Relaxed structures from a DFT study of an O vacancy near the interface of monoclinic ZrO2(001) on amorphous SiO2

They can include metastable forms and reference structures, such as a clean host or a free molecule. Learned potentials proposed many of the starting structures, and made any amorphous part.

A periodic cell (O355Si78Zr100), relaxed in HSE06:
533
Lattice="11.6852 11.6515 0 -11.4247 11.6515 0 0 0 26.6745" pbc="T T T"
O 0.685 4.15 0.045
O -0.913 1.904 0.129
O 2.929 8.742 0.11
O -3.497 8.892 0.126
O 8.046 8.924 0.122
O -8.043 11.392 0.108
O 3.517 11.44 0.111
O -0.798 13.499 0.148
O 0.696 15.779 0.09
O 3.033 20.359 0.131
O 1.253 6.823 0.236
O 1.323 18.463 0.237
O -5.145 15.823 0.356
O 6.399 15.849 0.355
O -1.76 5.323 0.536
O 0.625 9.388 0.526
O 2.956 13.968 0.543
O 0.743 21.045 0.533
O -8.592 13.912 0.567
O -1.671 17.016 0.553
Zr -5.771 11.476 0.696
Zr 5.785 11.508 0.685
O -3.884 11.909 0.669
O 7.671 11.95 0.653
O -6.072 7.098 0.819
O 5.51 7.094 0.796
Zr 3.589 6.846 0.974
Zr -1.44 9.073 1
Zr 3.694 18.486 1.022
Zr -1.317 20.745 1.004
Zr 0.84 2.258 1.265
Zr -3.68 4.521 1.275
Zr 0.958 13.911 1.273
Zr -3.556 16.171 1.292
Zr -2.204 12.444 1.443
Zr 9.36 12.46 1.429
Zr -6.622 14.88 1.419
Zr 4.941 14.882 1.429
Zr 0.182 5.641 1.601
Zr -9.102 10.185 1.589
Zr 2.461 10.197 1.58
Zr 0.285 17.296 1.618
Zr -4.661 8.048 1.697
Zr 6.896 8.065 1.693
O 3.694 4.95 1.775
O -10.194 11.976 1.82
O 1.366 11.982 1.818
O 3.83 16.587 1.809
O -5.607 9.809 1.928
O 5.94 9.826 1.91
O -3.012 14.359 1.859
O 8.548 14.368 1.853
O -0.788 7.415 2.042
O -0.674 19.081 2.049
O -1.334 10.788 2.434
O 10.22 10.798 2.433
O -5.895 13.136 2.41
O 5.657 13.131 2.392
O -3.728 6.22 2.48
O -3.606 17.882 2.492
O 0.931 3.825 2.566
O 3.331 8.448 2.592
O -8.226 8.455 2.613
O 1.059 15.477 2.582
O -2.828 8.728 2.748
O 8.717 8.742 2.749
O -0.611 1.764 2.777
O 1.745 6.323 2.847
O -7.629 11.055 2.816
O 3.918 11.055 2.822
O -0.482 13.412 2.785
O 1.887 17.98 2.834
O -5.039 15.702 2.873
O 6.521 15.696 2.87
O -1.119 5.167 3.249
O 1.28 9.828 3.295
O -3.206 12.219 3.324
O 8.347 12.224 3.308
O -7.845 14.541 3.255
O 3.708 14.531 3.264
O -0.999 16.823 3.259
O 1.405 21.479 3.304
O -5.597 7.647 3.528
O 5.949 7.656 3.516
Zr 2.672 4.665 3.739
Zr -1.95 7.032 3.746
Zr -11.184 11.666 3.699
Zr 0.371 11.662 3.7
Zr -4.203 13.968 3.737
Zr 7.359 13.969 3.737
Zr 2.801 16.311 3.744
Zr -6.649 9.435 3.789
Zr 4.902 9.437 3.782
Zr -1.83 18.693 3.751
Zr -2.795 10.393 4.124
Zr 8.758 10.406 4.121
Zr -7.401 12.73 4.051
Zr 4.15 12.726 4.056
Zr -0.592 3.398 4.185
Zr -5.166 5.745 4.204
Zr 1.808 8.015 4.155
Zr -0.464 15.046 4.193
Zr -5.037 17.404 4.199
Zr 1.935 19.665 4.165
O -9.45 12.449 4.45
O 4.384 5.43 4.517
O -4.816 10.109 4.505
O 6.738 10.111 4.502
O 2.103 12.445 4.453
O 4.516 17.077 4.524
O -2.601 3.061 4.554
O -0.209 7.614 4.607
O -2.474 14.715 4.553
O -0.081 19.264 4.611
O 1.32 3.682 5.132
O -3.266 5.99 5.147
O -0.919 10.658 5.076
O 10.633 10.662 5.075
O -5.516 12.992 5.072
O 6.04 12.995 5.064
O 1.449 15.33 5.141
O -3.141 17.645 5.147
O -7.877 8.331 5.197
O 3.677 8.334 5.188
O -0.282 1.483 5.384
O -2.49 8.449 5.415
O -7.105 10.809 5.389
O 4.452 10.809 5.39
O -0.154 13.133 5.385
O -4.738 15.459 5.434
O 6.822 15.459 5.436
O 2.246 17.776 5.45
O -2.361 20.104 5.418
O 2.118 6.125 5.454
O 1.387 9.059 5.945
O -7.793 13.736 5.933
O 3.762 13.73 5.937
O -0.963 4.438 5.989
O -3.193 11.408 5.957
O 8.36 11.421 5.95
O -0.836 16.088 5.992
O 1.516 20.71 5.951
O -5.537 6.657 6.089
O 6.015 6.668 6.082
Zr 1.623 1.751 6.333
Zr -5.2 11.05 6.341
Zr 6.356 11.051 6.34
Zr 1.751 13.402 6.334
Zr -2.99 4.09 6.397
Zr 3.978 6.41 6.423
Zr -0.593 8.686 6.391
Zr -2.863 15.741 6.393
Zr 4.107 18.061 6.425
Zr -0.465 20.336 6.396
Zr -1.436 12.077 6.742
Zr 10.121 12.078 6.742
Zr 5.496 14.43 6.749
Zr 0.79 5.109 6.821
Zr -3.782 7.411 6.824
Zr -8.411 9.74 6.782
Zr 3.144 9.739 6.778
Zr -6.059 14.43 6.75
Zr 0.917 16.762 6.823
Zr -3.653 19.064 6.824
O -4.76 9.201 7.149
O -9.376 11.546 7.087
O 2.179 11.543 7.084
O 4.428 4.582 7.194
O 6.805 9.209 7.157
O -2.359 13.915 7.187
O 9.201 13.918 7.191
O 4.552 16.23 7.19
O -0.127 6.914 7.283
O 0 18.566 7.285
O -0.593 10.374 7.673
O -5.177 12.723 7.694
O 6.379 12.723 7.691
O -0.464 22.028 7.675
O 1.66 3.396 7.752
O -2.919 5.715 7.809
O -7.525 8.036 7.806
O 4.033 8.036 7.801
O 1.789 15.047 7.752
O -2.793 17.37 7.798
O 0.123 1.294 8.004
O -6.708 10.601 7.977
O 4.849 10.6 7.979
O 0.254 12.944 8
O -4.324 15.303 8.04
O 7.231 15.302 8.042
O 2.489 5.96 8.083
O -2.103 8.254 8.084
O 2.616 17.613 8.08
O -1.974 19.907 8.094
O 2.022 9.379 8.538
O 9.008 11.735 8.55
O 2.15 21.034 8.54
O -2.541 11.737 8.552
O -7.117 14.109 8.579
O 4.436 14.108 8.575
O -0.319 4.745 8.662
O -4.84 7.094 8.727
O 6.714 7.093 8.725
O -0.187 16.398 8.659
Zr -10.45 11.209 8.931
Zr 1.107 11.207 8.927
Zr 3.355 4.25 9.026
Zr -5.834 8.882 8.991
Zr 5.725 8.884 8.994
Zr -3.442 13.542 8.952
Zr 8.115 13.548 8.954
Zr 3.48 15.899 9.02
Zr -1.234 6.571 9.124
Zr -1.11 18.219 9.131
Zr -6.69 12.262 9.32
Zr 4.866 12.265 9.318
Zr 0.159 2.928 9.42
Zr -2.105 9.926 9.387
Zr 9.444 9.931 9.392
Zr 0.283 14.578 9.415
Zr -4.397 5.258 9.475
Zr 2.513 7.625 9.487
Zr -4.261 16.905 9.464
Zr 2.635 19.279 9.489
O -8.695 11.905 9.714
O 2.862 11.904 9.71
O -4.097 9.607 9.778
O 7.459 9.594 9.801
O -1.836 2.442 9.942
O -1.71 14.087 9.939
O -6.273 16.587 9.922
O 5.274 16.583 9.914
O 0.538 7.165 9.964
O 0.661 18.82 9.967
O -0.228 10.23 10.23
O -0.105 21.88 10.235
O -4.801 12.508 10.293
O 6.755 12.516 10.292
O 2.147 14.865 10.348
O 2.023 3.213 10.353
O -2.541 5.426 10.449
O -7.121 7.809 10.432
O 4.441 7.812 10.428
O -2.409 17.041 10.409
O 0.479 0.994 10.615
O -6.364 10.303 10.564
O 5.195 10.31 10.568
O 0.609 12.646 10.607
O -4.027 14.964 10.578
O 7.536 14.971 10.58
O 2.867 5.638 10.678
O 2.991 17.29 10.673
O -1.773 7.966 10.788
O -1.651 19.595 10.817
O 2.118 8.923 11.14
O -7.079 13.284 11.112
O 4.475 13.291 11.106
O 2.241 20.573 11.144
O -2.525 11.047 11.18
O 9.025 11.057 11.181
O -0.222 3.913 11.302
O -0.101 15.563 11.294
Zr -2.271 3.662 11.648
O -4.811 6.191 11.578
Zr -9.087 12.867 11.588
Zr 2.465 12.87 11.58
Zr -2.15 15.315 11.637
O -4.666 17.857 11.613
Zr 4.755 5.974 11.679
Zr -4.439 10.545 11.658
Zr 7.113 10.555 11.669
Zr 4.871 17.625 11.673
Zr 0.107 8.323 11.758
Zr -5.257 13.875 11.831
Zr 6.296 13.884 11.828
Zr 0.224 19.971 11.767
Zr -7.695 9.545 11.934
Zr 3.863 9.551 11.931
Zr -0.73 11.637 11.88
Zr 10.821 11.638 11.887
Zr 1.565 4.635 12.076
Zr 1.687 16.283 12.065
O -3.96 8.841 12.428
O -8.527 11.229 12.383
O 3.03 11.235 12.377
Zr -3.089 7.101 12.455
O 7.597 8.871 12.48
O -6.393 15.526 12.544
O 5.157 15.536 12.54
Zr -2.976 18.779 12.539
O 1.468 6.938 12.604
O 1.584 18.581 12.599
O -0.478 9.919 12.728
O -0.368 21.57 12.734
O 2.564 2.919 12.913
O -4.189 12.345 12.928
O 7.362 12.352 12.929
O -1.743 13.301 12.884
O 9.807 13.306 12.89
O 2.689 14.571 12.901
O -7.566 7.789 13.049
O 4.008 7.793 13.042
O -6.072 10.615 13.13
O 5.47 10.623 13.143
O -3.757 14.747 13.089
O 7.791 14.753 13.091
O -2.017 16.659 13.132
O -2.124 4.977 13.156
O -1 7.122 13.249
O -10.768 12.26 13.24
O 0.791 12.272 13.228
O 3.307 5.461 13.309
O 3.422 17.105 13.305
O -0.877 18.788 13.295
Si 2.725 6.949 13.616
O 4.913 13.272 13.648
Si -7.398 14.775 13.599
Si 4.149 14.782 13.588
Si 2.837 18.592 13.618
O 0.472 4.84 13.685
O -6.646 13.259 13.661
Si -3.146 13.372 13.701
Si 8.403 13.38 13.706
O 0.587 16.483 13.669
Si -0.885 5.632 13.991
Si -0.766 17.274 13.984
O 1.576 9.882 14.305
Si -6.395 11.707 14.279
Si 5.151 11.726 14.281
O 1.68 21.504 14.314
O -3.444 7.002 14.432
Si -10.772 11.316 14.539
Si 0.783 11.33 14.529
O -3.318 18.684 14.524
O 2.3 7.464 15.093
O -0.723 11.038 15.11
O 10.836 11.04 15.135
O -7.65 11.151 15.09
O 3.89 11.214 15.109
O 4.072 15.237 15.091
O -7.455 15.252 15.097
O 2.395 19.089 15.097
O -3.243 13.341 15.324
O 8.304 13.354 15.33
O -5.304 11.895 15.442
O 6.249 11.906 15.438
O -1.041 5.432 15.595
Si 1.626 8.858 15.575
O -0.944 17.014 15.574
Si 1.729 20.484 15.589
O -2.494 9.105 15.706
O 9.027 9.153 15.763
O -9.954 11.969 15.797
O 1.572 11.993 15.8
Si -3.289 7.685 15.871
O 0.095 8.713 16.047
Si -3.112 19.346 15.973
Si -1.11 9.81 16.107
O 0.201 20.358 16.085
Si -0.989 21.477 16.143
Si -8.653 11.158 16.337
Si 2.879 11.201 16.35
Si -4.542 13.025 16.293
Si 7 13.038 16.293
O -4.743 7.929 16.512
O -5.442 14.367 16.539
O 6.098 14.382 16.532
Si -6.832 15.221 16.574
Si 4.707 15.238 16.561
O 6.909 7.818 16.744
O -9.052 9.616 16.692
O 2.503 9.65 16.694
O 4.85 16.799 16.932
O 4.753 5.119 16.983
O -2.542 6.822 17.047
Si -1.259 5.853 17.139
Si -1.036 17.464 17.117
O -2.227 18.544 17.089
O -7.963 14.542 17.496
O 3.586 14.581 17.508
O -1.208 10.398 17.592
O 10.359 10.422 17.625
O -8.022 11.899 17.611
O 3.477 11.941 17.64
O 0.359 18.134 17.586
O 0.035 6.655 17.677
O 4.58 7.719 17.691
O -4.204 12.382 17.735
O 7.325 12.391 17.736
O -6.943 7.713 17.765
Si -5.443 8.353 17.889
Si 4.126 6.193 18.027
Si 6.058 8.347 17.994
O -5.226 9.944 18.005
O 6.317 9.938 18.009
O 2.527 6.105 18.11
Si 4.338 17.818 18.087
O -1.302 16.287 18.236
O -1.439 4.657 18.262
Si -8.369 13.276 18.395
Si 3.158 13.33 18.416
O 2.77 17.686 18.382
O 1.487 1.617 18.747
Si 1.134 6.46 18.832
Si -4.483 11.155 18.783
Si 7.044 11.162 18.783
O 1.592 13.373 18.777
Si 1.291 18.048 18.896
Si -1.423 10.698 19.149
Si 10.107 10.707 19.178
O -4.854 7.728 19.278
O -3.029 10.778 19.415
O 8.498 10.793 19.42
O 5.156 17.345 19.392
O 4.743 5.773 19.456
O 6.387 7.821 19.51
O -0.655 12.068 19.516
O 10.883 12.068 19.558
Si -0.749 4.393 19.739
O 1.281 7.806 19.698
O -7.439 13.356 19.695
O 4.098 13.396 19.711
O 1.321 19.446 19.685
O 0.621 5.261 19.79
Si -0.711 16.048 19.754
Si 0.377 1.454 19.917
O 5.981 11.527 19.942
Si 0.474 13.142 19.931
O 0.655 16.921 19.869
O -0.731 9.522 20.03
O -5.532 11.521 19.955
O -0.37 2.867 20.051
O -0.33 14.525 20.11
O -0.652 21.175 20.067
Si -5.353 6.473 20.161
Si 5.865 6.52 20.333
O -4.113 5.485 20.392
O -9.765 10.184 20.513
O 1.822 10.216 20.516
O -4.278 17.219 20.516
Si 0.715 9.022 20.572
Si 0.796 20.657 20.586
Si -6.605 12.444 20.726
Si 4.944 12.478 20.726
O -1.787 16.512 20.87
O -1.707 4.831 20.971
O -10.246 12.622 21.262
O 1.281 12.643 21.267
Si -3.166 5.01 21.607
O -6 6.881 21.599
Si -9.349 11.301 21.627
Si 2.2 11.34 21.637
O -7.748 11.614 21.559
O 3.799 11.674 21.586
O -5.67 13.415 21.598
O 5.927 13.437 21.561
Si -3.2 16.717 21.603
O 5.137 6.806 21.771
O 0.569 8.579 22.13
O 5.413 15.923 22.107
O 0.664 20.222 22.146
O 7.915 15.249 22.195
O -3.769 15.298 22.204
O -6.336 15.86 22.211
Si 6.403 14.688 22.439
Si -5.252 14.686 22.474
O -3.168 6.19 22.743
Si 5.25 17.424 22.698
O -3.09 17.881 22.749
Si 4.884 5.669 22.928
O -9.787 10.675 23.077
O 1.749 10.703 23.08
O 3.759 17.553 23.246
Si 0.783 9.432 23.487
Si 0.911 21.077 23.496
O -5.444 5.911 23.969
O -0.643 9.917 24.045
O -5.368 14.146 24.005
O 6.225 14.143 23.962
O -5.333 17.529 24.001
Si -4.024 6.644 24.058
Si -3.945 18.317 24.069
O -0.495 21.612 24.062
O 1.853 4.809 24.349
O -4.269 8.216 24.323
O 7.225 8.241 24.323
O -1.169 12.36 24.44
O 10.381 12.405 24.445
O -0.047 3.014 24.489
O -0.059 14.659 24.519
O 1.887 16.356 24.453
Si 3.4 5.211 24.64
O -3.143 10.488 24.576
O 8.424 10.496 24.571
O 1.384 8.503 24.666
O -7.852 13.094 24.701
O 3.705 13.118 24.68
Si 3.395 16.857 24.671
O 1.494 20.143 24.679
O -0.642 5.528 24.835
O -0.58 17.191 24.849
Si -1.62 10.864 24.893
Si 9.939 10.902 24.897
Si -6.581 14.082 25.043
Si 4.986 14.11 24.981
O 4.336 15.579 25.025
Si 0.496 4.418 25.11
O -7.259 15.532 25.244
Si 0.502 16.041 25.156
Si -0.3 1.658 25.292
O -3.236 6.048 25.346
Si -0.2 13.28 25.305
Si -4.139 9.469 25.363
Si 7.406 9.495 25.355
O -3.149 17.753 25.365
Si -1.7 6.229 25.837
O 3.53 6.327 25.754
O -5.474 10.252 25.794
O 6.08 10.298 25.778
O -10.255 12.7 25.765
O 1.303 12.738 25.754
O 3.605 17.879 25.849
Si -1.615 17.919 25.853
O -1.277 7.744 26.098
Si -8.626 12.723 26.081
Si 2.937 12.768 26.068
O -1.167 19.43 26.096
Si 1.434 8.307 26.268
Si 1.535 19.945 26.279
O 5.417 13.52 26.444
O -1.474 10.842 26.51
O 10.079 10.882 26.516
O -6.125 13.464 26.48
